Computed values

[r2SCAN on HSE06 geometries] θ-Al2O3 (No. 12), oxygen divacancy (Vac_O–Vac_O), charge -1, spin 1/2, on the O site with 3 Al at a mean 1.83 Å and the O site with 3 Al at a mean 1.79 Å, about C1 symmetry, nucleus: Al with 6 O at 1.84 to 2.04 Å, 5.28 Å from the atom with the most spin: aluminum-27 nuclear quadrupole coupling eQV_zz/h = 3.25 MHz, Voronoi spin population of the atom = 0.007 electrons
[r2SCAN on HSE06 geometries] AlN, Zn–Zr complex (Zn_Al–Zr_Al), charge -1, spin 1/2, about Cs symmetry, nucleus: Al with 4 N at 1.84 to 1.90 Å, 3.26 Å from the atom with the most spin, mean of 2 alike (remark: the sign means little, as η is near 1): aluminum-27 nuclear quadrupole coupling eQV_zz/h = 2.80 MHz